Simulation summary

Formula & Case & Theory & Remark & Stable charge with the Fermi level at the VBM of Al0.25Ga0.75N [e] & Stable charge with the Fermi level at the CBM of Al0.25Ga0.75N [e] \\
\hline
S-for-N substitution at a threefold N bonded to three Ga, close to the interface between SiO₂ and the polar faces of Al₀.₂₅Ga₀.₇₅N & 1.1 Å deep in Al₀.₂₅Ga₀.₇₅N, interface 2, N-face (0001̄) Al₀.₂₅Ga₀.₇₅N/SiO₂ & TASK & one site in one model; shallow levels aren't counted; the defect moves or rebonds away from this site & 2 & 0.00 \\
(Si2Ga)≡N• dangling bond near the Si₃N₄/polar Al₀.₂₅Ga₀.₇₅N interfaces & 1.4 Å into amorphous Si₃N₄ from interface 1 (metal-polar Al₀.₂₅Ga₀.₇₅N(0001)/Si₃N₄) & HSE06 & one site in one model; shallow levels aren't counted; the carrier is trapped on other atoms nearby & 1 & -1 \\